Crystal & Space group & System & Functional & Remark & Ballistic Landauer conductance per unit width at μ − E$_{F}$ = -0.2 eV [G₀/nm] & Ballistic Landauer conductance per unit width at μ − E$_{F}$ = -0.1 eV [G₀/nm] & Ballistic Landauer conductance per unit width at μ − E$_{F}$ = +0.1 eV [G₀/nm] & Ballistic Landauer conductance per unit width at μ − E$_{F}$ = +0.2 eV [G₀/nm] \\
\hline
copper (Cu) & Fm$\bar{3}$m & free-standing (111) slab, 1.86 nm thick,, 9 atomic layers, with 9 N atoms/nm² adsorbed in an ordered layer on the top face, 300 K, current along [1-21] & DFT (r2SCAN) & not checked against measurements; the adsorbed layer is unstable against desorbing as molecules & 21.9 & 21.7 & 20.7 & 19.8 \\